First-principles data

When off-center B on the V site in VSi2 (P6_222) is calculated with DFT-r2SCAN (remark: not checked against measurements; only metastable, as the same atoms are lower as a pair), the ΔE_f relative to the most stable B site (Si-rich limit set by E_f = 0 for a native defect) is 0.96 eV.